DFT results

TaCo4Ge4 (space group P21)
functional: DFT-r2SCAN
net moment: 0.0 μB per atom

Ta6IrAu (space group Pm-3)
functional: DFT-r2SCAN
net moment: 0.0 μB per atom

AlWO4 (space group C2/m)
functional: DFT-r2SCAN
net moment: 0.0 μB per atom

orthorhombic Mg2TaN3 (space group Fddd, no. 70)
functional: r²SCANh
net moment: 0.0 μB per atom